Computed values

formula; system; method; remark; molecular adsorption energy (negative if bound) [eV]
bare W(110) slab; "tetrakis(dimethylamido)hafnium adsorbed on a full inhibitor layer of phenylphosphonic acid (bound by PhPO3H2 → PC6H6O3* + ½ H2; 2.0 per nm²), less one molecule per cell,, simulation cell cross-section 1.48 nm²"; optB88-vdW//r2SCAN+rVV10; not checked against measurements; -2.09
bare Ru(0001) slab; "RuO4 adsorbed on a full inhibitor layer of butyltrihydroxysilane (bound by Si(nBu)(OH)3 → SiC4H11O3* + ½ H2; 5.1 per nm²), simulation cell cross-section 1.57 nm²"; rev-vdW-DF2//r2SCAN+rVV10; "not checked against measurements; the adsorbed precursor is ionized, so this holds only at about one per cell"; -0.75